Simulation summary

Ti4CN3 (Pm-3m) by GFN1-xTB (tight binding) (remark: without LO-TO splitting) → top zone-centre optical mode 531 cm^-1
t-Se by r2SCAN+rVV10 (remark: without LO-TO splitting) → top zone-centre optical mode 230 cm^-1 [measured: highest zone-centre phonon 237 cm⁻¹ (trigonal selenium, single crystal, A1, Raman)]
HfSiTe, sheet by r²SCAN (remark: without LO-TO splitting) → top zone-centre optical mode 330 cm^-1
ZrSnSe4 (P2/m) by LDA (remark: without LO-TO splitting) → top zone-centre optical mode 248 cm^-1